Calculations on the jump of one host Al atom into a neighboring Al vacancy in Re2Al (space group I4/mmm) (4.22 Å jump with fractional vector -1, 1, 0) with r2SCAN meta-GGA (remark: not checked against measurements) yield a migration energy E_m of 8.17 eV.

Calculations on the hop of a host Al atom into an adjacent Al vacancy in Al3Zr (space group I4/mmm) (Al(4c) → Al(4c) jump between equivalent sites, d = 2.83 Å, fractional displacement (-0.5, -0.5, 0), D0_23 structure) with DFT (PBEsol) (remark: not checked against measurements) yield a migration energy E_m of 0.83 eV.